Computed values

Crystal  Case  Theory  Result
cubic CdTe  F-on-Te substitution (F_{Te}), charge state +1  r²SCAN  Bader charge of Cd (one atom 5.3 Å from the defect's centre) 0.60 e; Bader charge of Te (mean over 4 atoms 5.4 Å from the defect's centre) -0.58 e
second intermediate in the aqueous cleavage of the Si-Ge bond of Si(GeH3)3-GeH3 (a cluster model of SiGe) by F⁻ with NH4⁺  3 further explicit waters, etchant at 1 mol/L, its parts already together, associative path; at this point: with the bond broken and a new group on the center  ωB97M-V/SMD//B3LYP-D4  Si-Ge Wiberg bond order (bond to the leaving group) 0.06; intrinsic atomic orbital charge on the central Si 0.62 e; intrinsic atomic orbital charge on the leaving Ge -0.32 e; Si-F Wiberg bond order (new bond) 0.54